Hf2CuSi2 (C2/m, no. 12)
functional: r2SCAN, from the optical spectrum
plasma frequency of the conduction electrons: 3.56 eV